formula; space group; case; theory; result
Gd2CuO4; I4/mmm; -1.5% biaxial strain in the (001) plane; DFT-PBE; strain along the (001) plane normal 0.779 %
Sn4GeSi7; Cm; -; DFT-r2SCAN; E_form 0.18 eV/atom